When Pd2AuZn3 in P4/mmm (at 5 GPa) is calculated with PET-MAD-S 1.6 (machine-learned potential), the lowest zone-center optical phonon frequency (negative if imaginary) is 66.26 1/cm.
When tetragonal Ta2NbRu2Cu in P4mm is calculated with HSE06, the theoretical bandgap energy is 0.00 eV.
We ran HSE06 on tetragonal ScCuAl2 in P4/mmm and found that its near-Fermi-level density of states (DOS, window half-width ≈ 0.2 eV) is 0.425 states/eV per atom, its average Fermi velocity is 6.917 10⁵ m/s, its polycrystalline shear modulus in the Voigt-Reuss-Hill approximation is 63.66 GPa, its Hill Young's modulus E_H is 154.9 GPa, its elastic stiffness coefficient c11 is 157.3 GPa and its elastic stiffness coefficient c12 is 57.29 GPa.
When trigonal RbNaCdF6 in P312 is calculated with optPBE-vdW (remark: doubtful: a missing or small moment may come from starting with too little spin, or none), the near-Fermi-level density of states (DOS, window half-width ≈ 0.2 eV) is 1.248 states/eV per atom.
When tetragonal Mg4AuSn in I422 is calculated with PET-OMat-S (machine-learned potential), the atomic volume is 22.4 Å3/atom.
When tetragonal HfZr3C4 in I4/mmm is calculated with HSE06, the near-Fermi-level density of states (DOS, window half-width ≈ 0.2 eV) is 0.085 states/eV per atom.
We ran r²SCAN on LiCdPTe4 in I-4 (-1.6% uniaxial strain along [110]) and found that its lowest zone-center optical phonon frequency (negative if imaginary) is 27.20 1/cm.
We ran PBEsol on tetragonal CuHg2InSe4 in I-42m and found that its polycrystalline shear modulus in the Voigt-Reuss-Hill approximation is 17.98 GPa, its Hill Young's modulus E_H is 48.79 GPa, its elastic stiffness coefficient c11 is 69.58 GPa, its elastic stiffness coefficient c12 is 49.69 GPa, its elastic stiffness coefficient c13 is 50.36 GPa and its elastic stiffness coefficient c33 is 72.23 GPa.
We ran optB86b-vdW on orthorhombic W2AlNi in Pmm2 and found that its ΔE_f is 0.09 eV/atom.
We ran PBEsol on rhombohedral B7NP6 in R3 and found that its polycrystalline shear wave velocity is 7.548 km/s and its Debye temperature from elastic constants is 1122 K.
We ran PBEsol on SrTe2 in I4/mcm (remark: without LO-TO splitting) and found that its highest Γ-point phonon frequency is 169 1/cm.
We ran r²SCAN on orthorhombic Mo2Ru3Al in Cmmm and found that its near-Fermi-level density of states (DOS, window half-width ≈ 0.2 eV) is 0.785 states/eV per atom, its Drude ħω_p (rms average over x, y and z) is 5.215 eV and its ⟨ρλ⟩ (orientational average) is 8.394 10⁻¹⁶ Ω m².